DFT results

formula & space group & method & ε_misfit on Ni(111) (best match with symmetry retained) [%] & minimal coincident interface area (MCIA) with Ni(111) at 2% tolerance [Å²] & misfit strain for the best simple symmetry-preserving match to Ni(111) [%] & strain ε at the optimal simple lattice match with Ni(111) [%] \\
\hline
CrVO₃ & No. 148 & r²SCAN+U & 1.4 & 21 & 1.4 & 1.4 \\